{"formula": "CdScGaSe2Te2", "sg": "C2", "xc": "DFT-PBEsol", "static dielectric constant": 11.7}
{"formula": "Sc2C", "sg": "P-3m1", "case": "+1% biaxial strain in the (0001) plane, other dimensions held", "xc": "DFT-r2SCAN", "remark": "without LO-TO splitting", "ω_max(Γ) [cm-1]": 458}
{"formula": "Ta3N5", "sg": "Cmcm", "xc": "HSE03+SOC", "calculated lowest direct bandgap [eV]": 2.288}
{"formula": "CdCuCsS2", "sg": "Cmme", "xc": "LDA+U", "V/N [Å³/atom]": 24.5}
{"formula": "TiMn2CdO6", "sg": "R3", "xc": "PBEsol+U", "conduction-band effective mass [m0]": 4.07}
{"formula": "full-Heusler AlFe2Ta", "sg": "Fm-3m", "xc": "PET-MAD-S 1.6+D3(BJ) (machine-learned potential)", "V/N [Å³/atom]": 12.5}
{"formula": "ordered Na0.4K0.6Br", "sg": "C2/m", "xc": "DFT-PBEsol", "remark": "without LO-TO splitting", "ω_max(Γ) [cm-1]": 151}
{"formula": "AlB2PAs2", "sg": "Imm2", "case": "+3.6% uniaxial strain along [010], other dimensions held", "xc": "mBJ", "calculated energy gap [eV]": 1.37}
{"formula": "ordered GaP0.2Sb0.8", "sg": "R3m", "xc": "DFT-HSE06", "calculated energy gap [eV]": 0.00}
{"formula": "In6P5As", "sg": "P-4m2", "xc": "PET-OMAD-S (machine-learned potential)", "minimum optical phonon frequency ω_min at the Γ point (imaginary modes negative) [cm-1]": 43.80, "isotropic average of the lattice thermal conductivity tensor at 300 K [W/m-K]": 30.46, "lattice thermal conductivity κ⊥ (normal to c) at 300 K [W/m-K]": 33.92, "c-axis lattice thermal conductivity at 300 K [W/m-K]": 23.54, "isotopically pure lattice thermal conductivity κ_pure at 300 K, averaged over x, y and z [W/m-K]": 30.58}
{"formula": "CdAg2GeS4", "sg": "I-42m", "xc": "PET-OMat-S (machine-learned potential)", "V/N [Å³/atom]": 23.6}
{"formula": "Sr4SbPBr2", "sg": "I-4m2", "xc": "DFT-r2SCAN", "static dielectric constant": 13.3}